Computed values

formula	symmetry	functional	remark	magnetic moment [μ_B/atom]
B₃WZr	Cmcm	DFT-r2SCAN	-	0.00
Al₂Fe₃Ge	P6₃/mmc	DFT-r2SCAN	-	0.00
C₄F₆Hg	P1̄	rev-vdW-DF2	-	0.00
Mn₄OsTc₃	Pm	DFT-r2SCAN	the magnetic order is undecided	0.00
Ba₂HfO₆Pt	Fm3̄m	DFT-r2SCAN	-	0.00
AsCo₃ReS₇Zn₂	P4̄3m	DFT-r2SCAN	-	0.00
MnNb3Se8	P-3m1	r²SCAN+rVV10	the magnetic order is undecided	0.00
O₆V₅	Fddd	DFT-r2SCAN	-	0.00